DFT results

Calculations on SnNiCu2 (space group F-43m) with LDA yield a density of states N(E) averaged over approximately EF ± 0.2 eV of 0.356 states/eV per atom and an avg. Fermi velocity vF of 8.964 10⁵ m/s. Calculations on Heusler SnNi2Li (ε_biax = -2% in the (110) plane) with r2SCAN yield a density of states N(E) averaged over approximately EF ± 0.2 eV of 0.579 states/eV per atom, an avg. Fermi velocity vF of 5.514 10⁵ m/s, a total energy per atom referenced to zero strain of 7.566 meV atom⁻¹ and a mean in-plane stress (negative in compression) of -4.752 GPa. With PBE, we obtain for Ti2ZrN3 (space group P-3m1) (under uniaxial strain of +1.5% in the [0001] direction) a density of states N(E) averaged over approximately EF ± 0.2 eV of 0.382 states/eV per atom, a total energy per atom referenced to zero strain of 2.417 meV atom⁻¹ and a σ (uniaxial, tension positive) of 5.080 GPa. Calculations on Mo3Nb (space group Cmmm) (under uniaxial strain of +1% in the [010] direction) with PBEsol yield a density of states N(E) averaged over approximately EF ± 0.2 eV of 0.507 states/eV per atom, an avg. Fermi velocity vF of 7.199 10⁵ m/s, a total energy per atom referenced to zero strain of 1.278 meV atom⁻¹ and a σ (uniaxial, tension positive) of 2.657 GPa.